DFT results

| formula | symmetry | functional | density of electronic states at ε_F [per eV per atom] |
|---|---|---|---|
| SnPd6Sc | P4/mmm | r2SCAN | 0.30 |
| Ni5Pt2Ga2 | C2/m | r2SCAN | 0.85 |
| Al4GaCu3Ca2 | P-4m2 | r2SCAN | 0.39 |
| Mn4WNb5 | P4/mmm | r2SCAN | 0.54 |
| CrZrSi | I4/mmm | r2SCAN | 0.44 |
| ordered Hf2In0.5Al0.5N | P-6m2 | r2SCAN | 0.31 |
| ZnPtCa4 | C2/c | r2SCAN | 0.64 |
| PdTa2S6 | C2/m | r²SCAN+rVV10 | 0.072 |
| K9O2Br3F | P-3m1 | r²SCAN+rVV10 | 0.11 |
| Ba3LaTe4 | Cmmm | r²SCAN+rVV10 | 0.32 |
| Ga3Co4Cr | P4/mmm | r2SCAN | 0.43 |
| Sn2V3Ta3 | R32 | r2SCAN | 0.99 |